Simulation summary

Si(110) surface with each topmost Si atom bonded to one H atom, etch step (*Si)(*SiH)2SiH + NF2(g) → (*Si)(*SiH)2Si• + NHF2(g) (NF2• taking H), 1.25 nm² surface cell
functional: r²SCAN+rVV10
remark: its k-points omit Γ, so the gap may be too wide
lowest unoccupied energy level of the slab relative to vacuum after the reaction step and removal of any gaseous product: -3.86 eV

a Ga vacancy near the interface of Al2O3 on Ga-terminated GaAs(001), 0.1 Å into the GaAs from interface 1, the upper cation-terminated (001) face of GaAs against Al2O3, at a site bonded to 2 As + 3 O
functional: HSE
remark: one site in one model
net magnetic moment (spin only) in charge state -1: 0.00 μB
minimum arsenic–arsenic separation across the vacancy in the -1 charge state: 2.57 Å

the gas-phase dissociative ionization e⁻ + Pt(C2Me2)(CO)2 → Pt(CO)2⁺ + MeC≡CMe + 2 e⁻, C2Me2: 2-butyne
functional: B2GP-PLYP-D3(BJ)//ωB97X-D3(BJ)
remark: not checked against measurements
thermodynamic threshold (T = 0 K): 10.48 eV

zinc-blende ZnSe in F-43m, No. 216, interstitial iron, charge state +1, 3 unpaired electrons, free-carrier scattering neglected, defect concentration 1 × 10²⁰ cm⁻³
functional: PBEsol (partly with r²SCAN force constants) + T-matrix and Boltzmann transport
remark: the same calculation in r2SCAN missed its lab check on dopants that give free carriers; the defect's scattering is probably a little low; leaves out scattering by the defect's spin or reorientation
lattice thermal conductivity κL at 300 K for a boundary mean free path of 20 nm: 3.16 W/(m·K)
lattice thermal conductivity κL at 300 K for a boundary mean free path of 100 nm: 5.67 W/(m·K)
lattice thermal conductivity κL at 300 K for a boundary mean free path of 1000 nm: 9.10 W/(m·K)

SiCl4(ads) → SiCl3(ads) + Cl(ads) on Si-terminated IrSi(011), axes b < a < c, at an P precoverage of 10.2 nm⁻², surface cell area 1.57 nm²
functional: RPBE//rev-vdW-DF2
remark: DFT didn't follow the whole path
energy of the activated complex relative to the reactant in the gas phase: 1.37 eV

amorphous Ga-Zn-O with Ga:Zn = 5:1, O atom (bonded to 3 Ga; 3.66 Å from the defect) at an O vacancy holding two H (charge 0; as two H on metals; the missing O was bonded to 3 Ga; nearest metals Ga at 1.7 Å, Ga at 1.9 Å, Ga at 2.1 Å, Zn at 2.9 Å and Ga at 3.0 Å)
functional: LAK on r²SCAN geometries
remark: such values missed their lab check; a learned potential made the glass
electric quadrupole coupling constant C_Q of the O-17 nucleus: 4.51 MHz

H GB diffusion in bcc Nb (along the Σ3(112)[1-10] STGB)
functional: r²SCAN
remark: this method missed its lab check
Q along [1-10] (formation + migration): 0.16 eV
Q along [11-1] (formation + migration): 0.18 eV
minimum activation energy over directions, referenced to bulk diffusion: 0.01 eV
Qgb − Qv + E_seg (minimum over directions, E_seg < 0 for segregation): 0.04 eV

quartz (SiO2) in P3221, No. 154, sulfur–tin complex (S_O–Sn_Si), charge -1, spin 1/2, about C1 symmetry, nucleus: S with 1 Si at 2.04 Å and 1 Sn at 2.49 Å, part of the defect, 2.49 Å from the atom with the most spin
functional: HSE
³³S NQCC: 20.3 MHz
ηQ: 0.15
local spin population from Voronoi analysis: 0.282 electrons
s-orbital spin population in the atom's PAW sphere: 0.012 electrons
Np↑ − Np↓ in the atom's PAW sphere: 0.186 electrons
integrated d spin density inside the atomic PAW sphere: 0.002 electrons

a single Pt adatom on Cu(110) under 3% of biaxial compression
functional: transition-state theory on r²SCAN+rVV10
remark: not checked against measurements; the adatom is metastable, as it's lower once it enters or rearranges the surface
k_hop,2 per path, second-easiest direction (T = 25 °C): 6.1e-23 s⁻¹
k_hop,2 per path, second-easiest direction (T = 100 °C): 5.5e-16 s⁻¹
k_hop,2 per path, second-easiest direction (T = 250 °C): 4.7e-08 s⁻¹
k_hop,2 per path, second-easiest direction (T = 400 °C): 0.0012 s⁻¹

•In≡As2O dangling bond with an added H, near the Al2O3/InAs(001) interface with In termination, 0.5 Å deep in InAs, measured from interface 2, its cation-terminated (001) bottom face adjoining Al2O3
functional: r²SCAN
remark: one site in one model; a lower structure may be missing; not checked against measurements
binding energy of H relative to a free H atom (positive if bound), charge state 0 before and after binding: 2.45 eV

amorphous multicomponent oxide with In, Ga and Zn cations in a mole ratio of 2:3:1, Zn atom (bonded to 4 O at 1.93 to 2.02 Å), quenched sample no. 5, free of defects
functional: r²SCAN
remark: such values missed their lab check; a learned potential made the glass
⁶⁷Zn NMR quadrupolar coupling parameter C_Q: -11.0 MHz
asymmetry parameter η of the electric field gradient tensor: 0.67

a-Si3N4 surface (4.3 NH2 nm⁻², 4.3 NH nm⁻²), band of the symmetric N-H stretch of NH2 bonded to Si (the higher in wavenumber of 2 such; one mode per cell) at the reacting site after the step N-H* + SiMe3(NMe2) → N-SiMe3* + HNMe2, cell area 1.2 nm²
functional: GGA-PBEsol
remark: not checked against measurements; one small patch, and a learned potential made the glass; the product may have lower forms
IR band intensity per simulation cell (electric field along the surface normal): 0.2 km/mol

AgCl(100) slab, reaction Ag(TMEDA)* + Cl* → Ag vacancy + AgCl(TMEDA)(g) (TMEDA = tetramethylethylenediamine) at a top Ag atom (originally bonded to 4 Cl), 1.81 nm² surface cell
functional: RPBE//r²SCAN+rVV10
remark: not checked against measurements; the whole slab distorted, so it may not be the real surface
energy change on desorption of the etch product: -0.44 eV

cubic Y2O3 in Ia-3, No. 206, aluminum–vacancy complex (Al_Y–Va_O), charge 0, on the Y site with 6 O at 2.25 to 2.33 Å, atom: Al with 3 O at 1.84 to 1.89 Å, part of the defect
functional: HSE06 ΔSCF on r²SCAN geometries
remark: such values missed their lab check, which had only other elements
Al 2p core-level binding energy shift relative to substitutional Al on the Y site in charge state 0: -1.02 eV

[Ce(CH3O3S)(H2O)8]2+ cation in aqueous media, tricapped trigonal prismatic, doublet, ligand bound by 1 sulfuryl O; ligand, in any protonation state: methanesulfonate
functional: B3LYP-D4/C-PCM with no outer waters
r(O–H) for the most positive H: 0.971 Å
zero point energy EZP: 637.6 kJ/mol
coordination number of Ce: 9

bilayer of GaSe-type Ga2SSe (S-Ga-Ga-Se from the bottom) on GaSe midway between AbbA BaaB and AbbA CbbC stacking, sites labeled bottom to top, uppercase for anions and lowercase for cations, strained to the same lattice parameter
functional: r²SCAN+rVV10
remark: not checked against measurements
energy relative to AbbA BaaB stacking: 14.57 meV per unit cell
distance from the top atomic plane of the lower layer to the bottom atomic plane of the upper layer: 3.357 Å
Δφ (electrostatic potential in vacuum, above minus below): 214.9 mV

surface reaction I2_ads → 2 I_ads at the Al/Rh-terminated (110) surface of RhAl
functional: harmonic transition-state theory on r²SCAN+rVV10//rev-vdW-DF2
remark: the same calculation in rev-vdW-DF2 missed its lab check on barriers; no saddle, as the path falls straight to the products; a reactant or product has no intact minimum
lg(k_rev/s⁻¹) at 300 °C, site-normalised, unit coverages: -12.1

complexation equilibrium [Ru(C2O4)(H2O)4](aq) + C2O4²⁻(aq) ⇌ [Ru(C2O4)2(H2O)2]²⁻(aq) + 2 H2O, ligand, in any protonation state: oxalate
functional: LC-ωPBE-D3(BJ)/SMD//B3LYP-D4 with no outer waters
remark: the same calculation in ωB97M-V/SMD missed its lab check; the method's mean absolute error on like measurements is 10.4 log units
common logarithm of the equilibrium binding constant at 25 °C: 10.7

loss of H⁺ from [Pt(C3H4N2)(H2O)3]²⁺ to form [Pt(C3H4N2)(OH)(H2O)2]⁺ in aqueous solution, ligand, in any protonation state: imidazole
functional: ωB97M-V/SMD//B3LYP-D4 with 12 explicit outer waters plus a DLPNO-CCSD(T) correction found without them
remark: the same calculation in ωB97M-V/SMD missed its lab check; the method's mean absolute error on like measurements is 1.9 log units
ionisation constant pKa at 25 °C: -0.2

Ta2AlC in P63/mmc, B trapped at a vacancy of C
functional: r²SCAN
remark: not checked against measurements; the lowest interstitial has a host atom off its site, which may take a high barrier to reach; in the undisturbed crystal it would dissolve less, bind to vacancies more strongly and perhaps move faster
log₁₀ cv for 50% B trapping at 100 °C (cv in vacancies per host atom): -40.4
log₁₀ cv for 50% B trapping at 400 °C (cv in vacancies per host atom): -22.3
log₁₀ cv for 50% B trapping at 800 °C (cv in vacancies per host atom): -13.9

H-covered, 2×2-reconstructed GaP(001) surface, reaction Ga(C2H5)3(g) + H* → Ga(C2H5)2* + C2H6(g) (exchange with a surface group; the molecule's C atom bonds to the surface group's H atom, and the rest of the molecule stays on the surface) at a surface P atom, dimers with one H each, 1.18 nm² simulation cell
functional: r²SCAN+rVV10
remark: not checked against measurements; includes a rearrangement after desorption
desorption energy of the volatile product: -0.10 eV

argutite (GeO2), osmium on the germanium site, ground-state structure at each charge state q
functional: HSE
remark: not checked against measurements
ΔE_form at ε_vol = -1.5% (hydrostatic), q = +2, EF at VBM: 111 meV
ΔE_form at ε_vol = +1.5% (hydrostatic), q = +2, EF at VBM: -110 meV
ΔE_form (-2% biaxial strain, (001) plane, q = +2, EF at VBM): 24 meV
ΔE_form (+2% biaxial strain, (001) plane, q = +2, EF at VBM): -60 meV
change in defect formation energy at -1% strain under uniaxial stress along [100], charge state +2, Fermi level at the VBM: -8 meV
change in defect formation energy at +1% strain under uniaxial stress along [100], charge state +2, Fermi level at the VBM: -19 meV

added Ru atom in a-Ge2As3Se5, ground-state site in each structural model, averaged over models
functional: r²SCAN
remark: not checked against measurements; a learned potential made the glass; the guest binds to a flaw of the glass in some cells
charge-state transition level (+/0) referenced to the VBM: 0.27 eV
charge-state transition level (0/-) referenced to the VBM: 0.92 eV

ScF3(100) at its fivefold site, reaction Sc* + 3 F* + 2 CF3COOH(g) → Sc vacancy + ScF(CF3COO)2(g) + 2 HF(g) at a top Sc atom (originally bonded to 5 F), 1.62 nm² cell
functional: ωB97M-V//r²SCAN+rVV10
remark: r2SCAN+rVV10 missed its lab check on which materials etch; includes a rearrangement of the surface; the vacancy's form may be peculiar to r2SCAN+rVV10
overall reaction energy per removed atom: 5.00 eV